Computed values

When BiSe2 (space group C2/m) (-2.4% uniaxial strain along [010]) is calculated with rev-vdW-DF2, the CBM effective mass is 0.20 m0.
When hexagonal RbHgNO3Cl2 (space group P63/mmc) is calculated with LAK, the theoretical band-gap energy is 3.8 eV.
When CoVAl (space group I4mm) is calculated with TM, the density of states within about 0.2 eV of the Fermi energy is 0.944 states/eV per atom and the mean Fermi velocity ⟨v_F⟩ is 2.052 10⁵ m/s.
When tetragonal RbCuMnTe2 (space group I-4m2) (uniaxial strain ε = +1.2% along [001]) is calculated with SCAN+rVV10, the max. atomic spin moment m_s is 4.286 μ_B, the energy relative to the unstrained structure is 0.415 meV/atom and the σ_uniaxial (tensile > 0) is 0.411 GPa.
When tetragonal Dy2BiO2 (space group I4/mmm) (under 10 GPa pressure) is calculated with EV93, the magnetization M is 2.0 Bohr magnetons per atom.
When SiC (P63mc) is measured, the hole mass is 1 m_e (4H, 300 K). When 4H-silicon carbide is calculated with LDA, the reciprocal of the direction-averaged inverse hole effective mass is 0.638 m0.
We ran HSE06+D3 on dehydroxylated pyrophyllite (Al2Si4O11) (space group P-1) and found that its CBM effective mass is 0.51 m0.
When tetragonal Mg4Bi2O (space group I4/mmm) is calculated with MACE-MPA-0 (machine-learned potential), the formation energy is -0.9 eV per atom.
We ran r2SCAN on ScRhCoGe (space group F-43m) (at 15 GPa) and found that its volume is 13 Å³ per atom.
We ran BLYP on MgZrN2 (space group P3m1) and found that its volume is 13 Å³ per atom.
When C6H8As2 (space group P21/c) is calculated with r2SCAN+D3(BJ), the a is 5.021 Å, the lattice constant b is 5.479 Å, the lattice parameter c is 13.14 Å, the crystal density is 2.250 g/cm³, the avg. NN distance r_NN is 1.226 Å and the angle between the a and c axes of the conventional cell is 110.1 deg.
We ran HSE06 on CaCo2As2 (space group I4/mmm) and found that its formation energy is -0.5 eV per atom.
When monoclinic ordered Sr0.25Ca0.75O3 (space group C2) is calculated with PBEsol, the spectral reflectance at 589 nm is 10.35 %, the real refractive index (589 nm) is 1.949, the optical constant k at λ = 589 nm is 0.000, the real refractive index (193 nm) is 2.220 and the optical constant k at λ = 193 nm is 0.459.
We ran r2SCAN+D3(BJ) on trigonal NbSeS (space group P-3m1) (ordered P-3m1 structure with 12% unlike-atom pairs) and found that its density of states within about 0.4 eV of the Fermi energy is 0.521 states/eV per atom and its total energy with respect to the P-3m1 configuration with 25% unlike-atom pairs is -0.151 meV/atom.
When AlB2-type tantalum diboride (+3% equibiaxial strain in (10-10), other strain components zero) is calculated with PBEsol+SOC, the density of states within about 0.2 eV of the Fermi energy is 0.371 states/eV per atom and the mean Fermi velocity ⟨v_F⟩ is 7.847 10⁵ m/s.
When rhombohedral K5H4Cl (space group R-3m) is calculated with PET-MAD-S 1.6 (machine-learned potential) (remark: without LO-TO splitting), the highest phonon wavenumber at q = 0 (without LO–TO splitting) is 743 1/cm.
When tetragonal LiAgB2S4 (space group I-4) ([110], [001] shear strain component = +2.25%) is calculated with HSE06, the theoretical band-gap energy is 3.0 eV.
When trigonal Mg2HgZnS4 (space group P3m1) is calculated with MACE-MPA-0 (machine-learned potential), the single-crystal elastic constant C44 is 17.71 GPa, the Poisson's ratio (Voigt–Reuss–Hill average) is 0.340, the longitudinal wave speed c_L in a polycrystal is 4.590 km s⁻¹, the transverse sound velocity v_t of the polycrystalline aggregate is 2.261 km s⁻¹ and the Θ_D (elastic) is 264.3 K.
As measured, CsPbBr3 (perovskite, Pnma) has a = 5.874 Å (on the paper's own axes). As measured, unstrained CsPbBr3 (orthorhombic, Pnma) has a density of 4.86 g/cm³. When orthorhombic cesium lead bromide (uniaxial strain ε = -1.6% along [010]) is calculated with r2SCAN, the a is 9.938 Å, the lattice constant b is 4.536 Å, the lattice parameter c is 16.99 Å, the crystal density is 5.028 g/cm³, the avg. NN distance r_NN is 3.112 Å and the minimum first-shell coordination distance d_min of Br is 2.869 Å.
We ran HSE06 on hexagonal Fe2GaC (space group P-6m2) (-3% (10-10) biaxial strain) and found that its density of states within about 0.4 eV of the Fermi energy is 0.236 states/eV per atom and its max. atomic spin moment m_s is 1.917 μ_B.
We ran PET-OMAD-S (machine-learned potential) on rhombohedral NaZnSeH (space group R-3m) and found that its B_0 is 34 GPa.
We ran LDA on a freestanding sheet of Tl3Ga3Se4Te2 (remark: doubtful: it includes the strain energy of another functional's geometry) and found that its formation energy is -0.2 eV per atom.
We ran PBEsol on trigonal Lu2S2Te (space group P-3m1) and found that its volume is 24 Å³ per atom.
We ran r2SCAN on trigonal CsMoSO6 (space group P312) and found that its a is 4.957 Å, its lattice parameter c is 6.664 Å, its crystal density is 4.179 g/cm³ and its avg. NN distance r_NN is 1.866 Å.